Simulation summary

Er2MoO5 (space group P4/m) / r²SCAN / formation energy from the elements -3.29 eV per atom
monoclinic Al2NbTi2 (space group P21/m) / r²SCAN / formation energy from the elements -0.38 eV per atom
trigonal SnZnCdSb2Se (space group P3m1) / r2SCAN+rVV10 / formation energy from the elements -0.25 eV per atom
Mg2ZrAu (space group P-3) / r²SCAN / formation energy from the elements -0.39 eV per atom
trigonal Cu5Co3 (space group P-3m1) / r²SCAN / formation energy from the elements 0.01 eV per atom
orthorhombic Au3RhSb2 (space group Pbam) / r2SCAN+rVV10 / formation energy from the elements -0.01 eV per atom
CuPtSe2 (space group P-3m1) / r2SCAN+rVV10 / formation energy from the elements -0.14 eV per atom
chalcopyrite MgGeAs2 / rev-vdW-DF2 / formation energy from the elements -0.28 eV per atom
FePd2Ga7 (space group I4/mmm) / r²SCAN / formation energy from the elements -0.26 eV per atom
hexagonal NiFeP (space group P-62m) / r²SCAN / formation energy from the elements -0.42 eV per atom
trigonal Bi5Sn3Tb (space group P3m1), non-spin-polarized / r2SCAN+rVV10 / formation energy from the elements -0.16 eV per atom
rhombohedral Gd2BaK2O5 (space group R3m) / r²SCAN / formation energy from the elements -2.83 eV per atom